Computed values

## Co6Zn3Si2Ge (Cmmm), -1% biaxial strain in the (001) plane
r2SCAN results
first-shell Co bond distance (max.): 2.758 Å
lattice strain Δd/d_0 of the (001) planes: 1.891 %

## ordered Sr0.5Ca1.5Mg3Ga (No. 160)
vdW-DF results
volume per atom: 28 Å^3/atom

## SnMoGe2 (Pmc21), on the lattice of SnPbGe2
PBEsol results
magnetic moment: 0.2 μB per atom

## Ti2Ni (No. 139), +1.2% biaxial strain parallel to (001)
HISS results
remark: without LO-TO splitting
top zone-centre optical mode: 340 cm-1

## ScCuAl2 (No. 123)
PET-OMat-S (machine-learned potential) results
bulk modulus K: 91 GPa

## NaLiCdTiO4 (No. 82), -3% biaxial strain parallel to (001)
CHGNet 0.3.0 (machine-learned potential) results
energy difference ΔE with respect to the unstrained lattice: 3.459 meV per atom
direction-averaged in-plane stress σ_ip (positive for tension): -1.364 GPa

## H2I3 (Fdd2)
rVV10 results
lattice parameter b: 25.30 Å
c: 15.53 Å
ρ_calc: 4.209 g cm⁻³

## CoBiS4 (No. 12)
LDA results
calculated band gap E_g: 0.0 eV

## Cs2Al2Sb2S (No. 12)
r2SCAN results
directional harmonic mean hole mass ⟨1/m_h*⟩⁻¹: 0.430 m_0

## K2CdZnF6 (Fm-3m)
HSE06 results
calculated band gap E_g: 5.6 eV

## HfSnS4 (No. 156)
SCAN0 results
calculated smallest direct gap: 3.600 eV

## ordered Mg0.25Hg0.25Zn0.5Te0.25Se0.75 (No. 8)
HSE06 results
formation energy: -0.8 eV/atom

## ZrSnPt6 (No. 225)
r2SCAN results
volume per atom: 16 Å^3/atom

## Nb2W (No. 139)
r²SCAN+rVV10 results
volume per atom: 17 Å^3/atom

## NbRhPtAg (No. 119)
SevenNet-0 (machine-learned potential) results
wavenumber of the lowest-lying optical phonon at the Brillouin zone centre (negative if imaginary): 74.17 cm-1

## ScCuSnS3 (No. 40)
PET-OMat-S (machine-learned potential) results
bulk modulus K: 42 GPa

## IrCuAl2 (No. 187), lattice parameters set to NiCuAl2 values
MACE-MPA-0 (machine-learned potential) results
wavenumber of the lowest-lying optical phonon at the Brillouin zone centre (negative if imaginary): 99.68 cm-1

## strontium thioaluminate (SrAl2S4) (No. 97)
HISS results
calculated band gap E_g: 5.4 eV

## ordered Mg0.5Zn0.5S0.5Se0.5 (No. 115), +2% biaxial strain parallel to (001)
PET-OMAD-S (machine-learned potential) results
energy difference ΔE with respect to the unstrained lattice: 3.360 meV per atom
direction-averaged in-plane stress σ_ip (positive for tension): 1.187 GPa

## Cr2MoRu (R-3m)
LDA results
calculated band gap E_g: 0.0 eV

## HgBe4S5 (No. 119)
PBEsol results
volume per atom: 16 Å^3/atom

## LaPt3Al2 (No. 191)
LDA results
calculated band gap E_g: 0.0 eV

## La2Fe2MnRhSi4 (No. 21)
optB88-vdW results
remark: doubtful: it includes the strain energy of another functional's geometry
formation energy: -0.7 eV/atom

## Li2AgCl3 (No. 71)
r²SCAN+SOC results
average electron effective mass: 0.46 m_0